Calculated properties

NaAu (Cmcm) was studied in r2SCAN, where its ρ equals 9.098 g/cm3, its ⟨d_NN⟩ equals 2.848 Å, its a equals 2.848 Å, its b-axis lattice constant equals 11.27 Å, its cell parameter along the c axis equals 5.002 Å and its ⟨d⟩ from the Na site to its 7 NNs equals 2.960 Å.

rhombohedral Ta2 Ti2 W3 (No. 166) was studied in r2SCAN, where its ρ equals 14.50 g/cm3, its ⟨d_NN⟩ equals 2.718 Å, its a equals 4.564 Å, its cell parameter along the c axis equals 19.22 Å and its ⟨d⟩ from the Ti site to its 8 NNs equals 2.787 Å.

Within PBEsol, orthorhombic Ge3 Mn4 Pb1 Sr2 (No. 38) is found to have a ρ of 7.077 g/cm3, a ⟨d_NN⟩ of 2.594 Å, an a of 5.829 Å, a b-axis lattice constant of 5.791 Å, a cell parameter along the c axis of 11.40 Å and a ⟨d⟩ from the Sr site to its 16 NNs of 3.394 Å.

MgSn3 (I4/mmm) was studied in PBEsol, where its ρ equals 6.316 g/cm3, its ⟨d_NN⟩ equals 3.219 Å, its a equals 4.552 Å, its cell parameter along the c axis equals 9.653 Å and its ⟨d⟩ from the Mg site to its 12 NNs equals 3.285 Å.

Within r2SCAN, rhombohedral Au4 Ca1 Sb2 (No. 166) is found to have a ρ of 11.20 g/cm3, a ⟨d_NN⟩ of 2.796 Å, an a of 4.694 Å, a cell parameter along the c axis of 24.98 Å and an average distance from the Au site to its first coordination shell of 3.062 Å.

Si5C3Sn2 (Imm2) was studied in PBEsol, where its ρ equals 4.440 g/cm3, its ⟨d_NN⟩ equals 2.075 Å, its a equals 3.102 Å, its b-axis lattice constant equals 22.47 Å, its cell parameter along the c axis equals 4.442 Å and its mean Sn–neighbor distance (4 nearest neighbors) equals 2.875 Å.

Within PBEsol, triclinic Cd1 Hg3 O6 Zn2 (No. 1) is found to have a ρ of 8.672 g/cm3, a ⟨d_NN⟩ of 2.040 Å, an a of 5.909 Å, a b-axis lattice constant of 5.965 Å, a cell parameter along the c axis of 6.133 Å and a mean Cd–neighbor distance (4 nearest neighbors) of 2.192 Å.

Within r2SCAN, monoclinic Mo5 Nb1 Zr2 (No. 12) is found to have a ρ of 9.137 g/cm3, a ⟨d_NN⟩ of 2.775 Å, an a of 6.497 Å, a b-axis lattice constant of 8.999 Å, a cell parameter along the c axis of 5.635 Å and a lattice angle β of the conventional cell of 123.6 °.